Compound & Space group & Theory & Magnetic moment [μB per atom] \\
\hline
InPt2Hf2Sb & I-42d & r²SCAN+rVV10 & 0.00 \\